Computed values

crystal & symmetry & system & theory & remark & result \\
\hline
MoZr$_3$Si$_2$ & #26 & point defect Cr$_{Mo}$, 1 in 4 & DFT-PBEsol & - & substitutional energy 1.05 eV \\
Co$_3$Rh$_3$W$_2$ & #187 & neutral point defect W$_{Rh}$, 24-atom cell & AM05 & - & density of electronic states g(E) within roughly 0.4 eV on either side of the Fermi level 0.922 states/eV per atom; DOS spin polarization near E$_F$ -0.89 %; net spin magnetic moment per cell 1.071 μ_B; largest single-site spin moment (m$_{max}$) 0.178 μ_B \\
NiCo$_3$Fe & #160 & point defect Ru$_{Fe}$, 1 in 7 & SOGGA & - & density of electronic states g(E) within roughly 0.4 eV on either side of the Fermi level 1.239 states/eV per atom; DOS spin polarization near E$_F$ -40.52 %; net spin magnetic moment per cell 51.52 μ_B; largest single-site spin moment (m$_{max}$) 2.183 μ_B \\
B2 AlPd & #221 & point defect Sn$_{Pd}$, 3.12% Sn & DFT-PBEsol & - & density of electronic states g(E) within roughly 0.4 eV on either side of the Fermi level 0.312 states/eV per atom \\
M-NbYO$_4$ & - & point defect Si$_{Nb}$, 1 in 4 & MACE-MPA-0+D3(BJ) (machine-learned potential) & - & substitutional energy 1.60 eV \\
Sn$_2$ZrS$_5$Se & #8 & - & PET-OMat-S+D3(BJ) (machine-learned potential) & - & cell volume per atom 23.1 Å³ per atom \\
Rh$_3$Ta$_2$(010) & #43 & 13.1 Å film & DFT-HSE06 & doubtful: it includes the strain energy of another functional's geometry & surface energy γ 2.94 J m⁻² \\
Ru2Al3 & I4/mmm & Cu substituting for Al (next to 6 Al and 8 Ru), 1 in 15 & mBEEF & doubtful: it includes the strain energy of another functional's geometry & substitutional energy 2.47 eV \\
Ta$_2$SrO$_6$(010) & #12 & 3.9 Å film & DFT-HSE06 & - & E$_{vac}$ − E$_{VBM}$ 8.14 eV \\
Al$_2$Fe$_2$La$_2$C(010) & #12 & 6.3 Å film & DFT-HSE06 & - & work function φ 3.71 eV \\
CoLa$_2$MgC & #123 & point defect P$_{C}$, 1 in 6 & PET-OMAD-S (machine-learned potential) & - & substitutional energy -1.73 eV \\
Ni$_4$Zr$_3$Si$_2$ & #157 & - & AM05 & - & density of electronic states g(E) within roughly 0.4 eV on either side of the Fermi level 0.805 states/eV per atom \\
MnSc$_5$Mg$_3$Si$_6$ & #12 & far pair & DFT-HSE06 & doubtful: it includes the strain energy of another functional's geometry & binding energy E$_b$ of the defect pair (negative for attraction) -0.182 eV \\
Al$_5$PdY$_3$ & #189 & - & DFT-HSE06 & - & calculated bandgap 0.00 eV \\
Sn$_2$Ca$_6$O(10$\bar{1}$0) & #164 & 11.9 Å film & r²SCAN+D3(BJ)-ATM & - & surface energy γ 0.96 J m⁻² \\
Al$_2$MgSe$_2$S$_2$ & #5 & - & SCAN & doubtful: it includes the strain energy of another functional's geometry & enthalpy of mixing ΔH$_{mix}$ from the I$\bar{4}$2m end members MgAl$_2$Se$_4$ and MgAl$_2$S$_4$ 2.558 meV atom⁻¹ \\
Ga$_2$Au$_3$AgTi$_2$ & #99 & - & MACE-MPA-0 (machine-learned potential) & - & cell volume per atom 17.1 Å³ per atom \\
ZnPt$_2$TiLa(100) & #119 & 6.0 Å film & DFT-PBEsol & - & density of electronic states g(E) within roughly 0.2 eV on either side of the Fermi level 0.879 states/eV per atom \\
Mg$_5$Si$_3$ & #69 & point defect Al$_{Si}$ (5-fold site), 1 in 12 & DFT-r2SCAN & - & substitutional energy 0.70 eV \\
ZrSc$_3$Ge$_2$C$_2$ & #156 & point defect Hf$_{Zr}$, 1 in 4 & DFT-HSE06 & - & substitutional energy 0.00 eV \\
Ir4Ni & I4/m & (100) surface, 8.9 Å film & DFT-HSE06 & - & density of electronic states g(E) within roughly 0.2 eV on either side of the Fermi level 0.849 states/eV per atom \\
Mg$_2$SrF$_6$ & #162 & point defect Cu$_{Mg}$, 1 in 6 & DFT-r2SCAN & - & net spin magnetic moment per cell 1 μ_B; largest single-site spin moment (m$_{max}$) 0.788 μ_B \\
Zn$_5$Hg$_2$Te$_7$ & #160 & - & DFT-HSE06 & - & calculated maximum gap around the Fermi energy 1.101 eV; calculated HOMO-LUMO gap 1.101 eV \\
Al$_2$In$_5$Sb$_7$ & #1 & neutral point defect Sb$_{In}$ (site 2 of 3), 42-atom cell & DFT-r2SCAN & - & calculated maximum gap around the Fermi energy 0.207 eV; calculated HOMO-LUMO gap 0.205 eV \\
Ga$_2$NiIr$_4$Mg & #123 & neutral point defect Ir$_{Ni}$, 32-atom cell, from the pure elements & MACE-MPA-0 (machine-learned potential) & - & E$_f$ 1.03 eV \\
SrNiIn & Pnma & - & DFT-r2SCAN & - & ΔE$_f$ -0.26 eV/atom \\
LiTl2GaF6 & P-3m1 & (11-20) surface, 5.9 Å film & DFT-HSE06 & - & calculated bandgap 5.94 eV \\
Rh$_9$MoTa$_2$ & #123 & neutral point defect Mo$_{Ta}$, 48-atom cell & r²SCAN+SOC & - & density of electronic states g(E) within roughly 0.4 eV on either side of the Fermi level 0.622 states/eV per atom \\
ZrRuIrAl & F-43m & neutral Zr-on-Ru antisite, 32-atom cell, from the pure elements & DFT-PBEsol & - & E$_f$ 2.37 eV \\
Pd2CuSn & Pmmm & - & DFT-HSE06 & - & calculated bandgap 0.00 eV \\
MoTaS$_3$Se & #160 & - & DFT (LDA) & - & density of electronic states g(E) within roughly 0.4 eV on either side of the Fermi level 0.376 states/eV per atom \\
CrBr$_2$(001) & #136 & 9.4 Å film & PBEsol+U & - & largest single-site spin moment (m$_{max}$) 3.846 μ_B \\